When wurtzite GaN with Er on 33.3% of the cation sites (stress-free, one quasi-random Ga32Er16N48 cell, single domain) is calculated with GGA-PBEsol (remark: not checked against measurements), the e33 piezoelectric coefficient is 1.79 C m⁻², the e31 piezoelectric coefficient is -0.60 C m⁻², the e15 piezoelectric coefficient is -0.31 C m⁻² and the substrate-clamped piezoelectric coefficient (e$_{31}$,f) is -1.59 C m⁻².